r²SCAN predicts that GaO4ScZn (space group Imma) has a field gradient Vzz (Zn) of -0.51 ×10²¹ V/m², a field gradient's asymmetry (Zn) of 0.03, a quadrupole coupling size (Zn) of 1.50 MHz, a highest NQR line (Zn) of 0.450 MHz, a field gradient Vzz (Sc) of -2.28 ×10²¹ V/m² and a field gradient's asymmetry (Sc) of 0.88.
r²SCAN predicts that B2Mg2PdRh5 (space group P4/mbm) has a field gradient Vzz (Mg) of -0.35 ×10²¹ V/m², a field gradient's asymmetry (Mg) of 0.09, a quadrupole coupling size (Mg) of 1.68 MHz, a highest NQR line (Mg) of 0.503 MHz, a field gradient Vzz (Pd) of 3.74 ×10²¹ V/m² and a field gradient's asymmetry (Pd) of 0.00.
r2SCAN+U gives BaCdPuO5 (space group C2/c) a field gradient Vzz (Ba) of 16.2 ×10²¹ V/m², a field gradient's asymmetry (Ba) of 0.08, a quadrupole coupling size (Ba) of 92.3 MHz, a highest NQR line (Ba) of 46.2 MHz, a field gradient Vzz (Cd) of 11.4 ×10²¹ V/m² and a field gradient's asymmetry (Cd) of 0.89.
r²SCAN gives GaPdY (space group P-6m2) a field gradient Vzz (Y) of -3.26 ×10²¹ V/m², a field gradient's asymmetry (Y) of 0.00, a field gradient Vzz (Pd) of 13.4 ×10²¹ V/m², a field gradient's asymmetry (Pd) of 0.00, a quadrupole coupling size (Pd) of 214 MHz and a highest NQR line (Pd) of 64.2 MHz.
r²SCAN predicts that Sc2TiGaN (space group P4/mmm) has a field gradient Vzz (N) of -1.14 ×10²¹ V/m², a field gradient's asymmetry (N) of 0.00, a quadrupole coupling size (N) of 0.564 MHz and a highest NQR line (N) of 0.423 MHz.
r²SCAN gives BaFeN2 (space group C2/c) a field gradient Vzz (N) of -2.16 ×10²¹ V/m², a field gradient's asymmetry (N) of 0.70, a quadrupole coupling size (N) of 1.07 MHz and a highest NQR line (N) of 0.986 MHz.
r²SCAN predicts that F6HfTl2 (space group P-3m1) has a field gradient Vzz (Tl) of -2.18 ×10²¹ V/m², a field gradient's asymmetry (Tl) of 0.00, a field gradient Vzz (Hf) of 6.75 ×10²¹ V/m², a field gradient's asymmetry (Hf) of 0.00, a quadrupole coupling size (Hf) of 550 MHz and a highest NQR line (Hf) of 118 MHz.
r2SCAN+rVV10 predicts that GaSe2 (space group P-1) has a field gradient Vzz (Ga) of -6.37 ×10²¹ V/m², a field gradient's asymmetry (Ga) of 0.41, a quadrupole coupling size (Ga) of 26.3 MHz and a highest NQR line (Ga) of 13.5 MHz.
r²SCAN gives NaTlO2 (space group R-3m) a field gradient Vzz (O) of -2.51 ×10²¹ V/m², a field gradient's asymmetry (O) of 0.00, a quadrupole coupling size (O) of 1.55 MHz and a highest NQR line (O) of 0.466 MHz.
r²SCAN predicts that F6LiRh (space group R-3) has a field gradient Vzz (F) of 18.3 ×10²¹ V/m² and a field gradient's asymmetry (F) of 0.46.
r²SCAN predicts that TcOF2 (space group Pnna) has a field gradient Vzz (Tc) of 7.73 ×10²¹ V/m², a field gradient's asymmetry (Tc) of 0.24, a quadrupole coupling size (Tc) of 24.1 MHz, a highest NQR line (Tc) of 4.00 MHz, a field gradient Vzz (O) of 6.60 ×10²¹ V/m² and a field gradient's asymmetry (O) of 0.88.
r2SCAN+rVV10 gives PbTiO3 (space group P21/m) a field gradient Vzz (Pb) of -38.5 ×10²¹ V/m², a field gradient's asymmetry (Pb) of 0.27, a field gradient Vzz (Ti) of 6.83 ×10²¹ V/m², a field gradient's asymmetry (Ti) of 0.22, a quadrupole coupling size (Ti) of 40.8 MHz and a highest NQR line (Ti) of 8.70 MHz.
r²SCAN gives Ba2Ga6Ir (space group P-3m1) a field gradient Vzz (Ba) of -0.14 ×10²¹ V/m², a field gradient's asymmetry (Ba) of 0.00, a quadrupole coupling size (Ba) of 0.792 MHz, a highest NQR line (Ba) of 0.396 MHz, a field gradient Vzz (Ga) of -10.6 ×10²¹ V/m² and a field gradient's asymmetry (Ga) of 0.13.
r2SCAN+rVV10 gives Tl3Cd2I7 (space group Pbam) a field gradient Vzz (Cd) of -5.29 ×10²¹ V/m² and a field gradient's asymmetry (Cd) of 0.31.
r²SCAN gives LaPdAgSi2 (space group I-4m2) a field gradient Vzz (La) of 2.35 ×10²¹ V/m², a field gradient's asymmetry (La) of 0.00, a quadrupole coupling size (La) of 11.7 MHz, a highest NQR line (La) of 2.51 MHz, a field gradient Vzz (Pd) of -0.62 ×10²¹ V/m² and a field gradient's asymmetry (Pd) of 0.00.
r²SCAN predicts that BLa2Pd6 (space group R-3m) has a field gradient Vzz (La) of -4.02 ×10²¹ V/m², a field gradient's asymmetry (La) of 0.00, a quadrupole coupling size (La) of 20.0 MHz, a highest NQR line (La) of 4.29 MHz, a field gradient Vzz (Pd) of -10.8 ×10²¹ V/m² and a field gradient's asymmetry (Pd) of 0.63.